First-principles data

Crystal	Symmetry	Case	Functional	Median phonon mean free path for heat conduction [nm]	Median group velocity of heat-carrying phonons [km/s]	Median phonon lifetime (heat-carrying modes) [ps]
wurtzite-stannite Cu2MnSiS4	-	at 600 K	DFT (r2SCAN)	53	2.5	14
EuMoO4F	P21/c	at 300 K	DFT (r2SCAN)	24	2.4	8.4